DFT results

r²SCAN gives NbZrW₂C₄ in Imma (Imma order with 62% unlike pairs) a ΔEf of -0.33 eV/atom.
MACE-MPA-0 (machine-learned potential) predicts that Ta₅Mo in Cmmm has a ΔEf of -0.06 eV/atom.
PET-OMat-S (machine-learned potential) predicts that CaPdSi₃ in Cmmm has a ΔEf of -0.48 eV/atom.
GGA-PBEsol gives Sb₄AlP₅ in I-4m2 a ΔEf of 0.24 eV/atom.
PET-OMat-S (machine-learned potential) predicts that Zr₅Cu₂Al in I4/mmm has a ΔEf of -0.22 eV/atom.
PET-OMat-S (machine-learned potential) predicts that Rb₂TlScCl₆ in P4/mmm has a ΔEf of -1.86 eV/atom.
LDA predicts that Hf₂CrSi₆ in C222 (remark: doubtful: it includes the strain energy of another functional's geometry) has a ΔEf of -0.45 eV/atom.
r2SCAN+D3(BJ) predicts that C7H7NO2Se4 in P21/c has a ΔEf of -0.10 eV/atom.
GGA-PBEsol predicts that MgLu₃Rh₃Zn₂ in Amm2 has a ΔEf of -0.65 eV/atom.
GGA-PBEsol gives TiNbSb in P4/nmm a ΔEf of -0.36 eV/atom.
GGA-PBEsol gives Sc₃Ir₂Cd₃ in P-62m a ΔEf of -0.57 eV/atom.
LDA gives HfPdP in P-62m (remark: doubtful: it includes the strain energy of another functional's geometry) a ΔEf of -1.07 eV/atom.
MACE-MPA-0 (machine-learned potential) gives CaSbAsO6 in P312 a ΔEf of -2.00 eV/atom.
GGA-PBEsol predicts that Cd₂Fe₂Ge₂N in C2/m has a ΔEf of 0.12 eV/atom.
vdW-DF-C09 gives TaMo₂S₃Se₃ in Cm (remark: doubtful: it includes the strain energy of another functional's geometry) a ΔEf of -0.88 eV/atom.
PET-MAD-S 1.6 (machine-learned potential) gives ordered CdS₀.₂Te₀.₈ in C2/m a ΔEf of -0.47 eV/atom.
GGA-PBEsol predicts that NaBaAgHfS₄ in P-42c has a ΔEf of -1.33 eV/atom.
GGA-PBEsol gives Ta2IrGe2 in P4/mbm a ΔEf of -0.24 eV/atom.
HSE gives ScBiSe₃ in P2₁/m a ΔEf of -1.16 eV/atom.
GGA-PBEsol predicts that Ga₅N₃As₂ in Cm has a ΔEf of -0.27 eV/atom.
LDA gives Mo₃Pd in Pm-3n (remark: doubtful: it includes the strain energy of another functional's geometry) a ΔEf of 0.06 eV/atom.
SevenNet-l3i5 (machine-learned potential) predicts that YbGa₂Al₂ in I4/mmm has a ΔEf of -0.39 eV/atom.
LDA gives Al2B2P3Sb in P3m1 a ΔEf of -0.08 eV/atom.
GGA-PBEsol predicts that CsRhS₂ in R-3m has a ΔEf of -0.79 eV/atom.
MS-PBEl predicts that Mg₃Y₄Co₂ in P2/m (remark: doubtful: it includes the strain energy of another functional's geometry) has a ΔEf of -0.13 eV/atom.
rMS-RPBEl gives NaAgBaCrV₂O₈ in P3m1 (remark: doubtful: it includes the strain energy of another functional's geometry) a ΔEf of -2.00 eV/atom.
GGA-PBEsol predicts that La₂Rh₂PdSn₃ in Amm2 has a ΔEf of -0.78 eV/atom.
MACE-MPA-0 (machine-learned potential) predicts that CoAu₂Cu₃Sn₆ in P3m1 has a ΔEf of -0.08 eV/atom.
optB88-vdW gives Co3Ni5 in Pmm2 (remark: doubtful: it includes the strain energy of another functional's geometry) a ΔEf of 0.01 eV/atom.
GGA-PBEsol gives CdAu₄As₂ in R-3m a ΔEf of 0.13 eV/atom.
r²SCAN predicts that NiPt₂PdSi₄ in Pm (remark: doubtful: it includes the strain energy of another functional's geometry) has a ΔEf of -0.58 eV/atom.
PET-OMat-S (machine-learned potential) predicts that Zr3S2Se2Te2 in P3m1 (P3m1 order with 26% unlike pairs) (remark: doubtful: it includes the strain energy of another functional's geometry) has a ΔEf of -1.11 eV/atom.